Computed values

orthorhombic Nb$_{2}$WSi$_{6}$ (C222)
functional: PET-OMat-S (machine-learned potential)
bulk elastic modulus: 187 GPa

triclinic Mo$_{8}$CrW (P-1)
functional: PET-OMat-S (machine-learned potential)
bulk elastic modulus: 247 GPa

monoclinic La$_{3}$Fe$_{6}$Si$_{2}$Ge (C2/m)
functional: PET-OMat-S (machine-learned potential)
bulk elastic modulus: 92 GPa

orthorhombic CaS$_{2}$ (Immm)
functional: N12
bulk elastic modulus: 49 GPa

Ru4Ni2Al5Ga (I4/mmm)
functional: PET-OMat-S (machine-learned potential)
bulk elastic modulus: 178 GPa

Ta2V3Cr (R-3m)
functional: GGA-PBEsol
bulk elastic modulus: 226 GPa

tetragonal Cu$_{4}$TiTe$_{4}$ (I-42m)
functional: GGA-PBEsol
bulk elastic modulus: 64 GPa

hexagonal Au$_{5}$Cd (P-62m)
functional: PET-MAD-S 1.6 (machine-learned potential)
bulk elastic modulus: 110 GPa

Ta3Pt4Cu (Pmmm)
functional: PET-MAD-S 1.6 (machine-learned potential)
bulk elastic modulus: 225 GPa

tetragonal AgCd$_{2}$GaSe$_{4}$ (I-42m)
functional: GGA-PBEsol
bulk elastic modulus: 56 GPa

tetragonal PtCo$_{2}$Al (I-4m2)
functional: GGA-PBEsol
bulk elastic modulus: 213 GPa

orthorhombic RbAgZnSe$_{2}$ (Cmme)
functional: GGA-PBEsol
bulk elastic modulus: 21 GPa